| Formula | Space group | Method | Remark | Energy of mixing from Zr2MnRh and Zr2FeRh in the P4/mmm structure [meV/atom] |
|---|---|---|---|---|
| Zr6Mn2FeRh3 | Cmmm | r2SCAN | doubtful: a missing or small moment may come from starting with too little spin, or none | 20.85 |